{"formula": "AlH3(NMe3) adsorbed on Ru(0001), with a quarter layer of O in hcp hollows (2×2)", "case": "associative (non-dissociative) adsorption at 0.99 nm⁻²", "xc": "vdW-DF2", "remark": "at best metastable, as a reacted form is lower in r2SCAN+rVV10", "shortest bond length between an H atom of the adsorbate and an Ru atom of the surface [Å]": 1.76}